Computed values

We ran PBEsol on LaSc₂Ga₂ [I4/mmm] and found that its density of states within about 0.2 eV of the Fermi level is 0.862 states/eV per atom, its shear modulus (Hill average) is 37.05 GPa, its Young's modulus (Hill average) is 94.06 GPa, its elastic constant C11 is 91.93 GPa, its elastic constant C12 is 57.61 GPa and its elastic constant C13 is 46.95 GPa.
We ran HSE06 on Ga₆N₂P₃As [P3m1] and found that its formation energy is -0.24 eV per atom.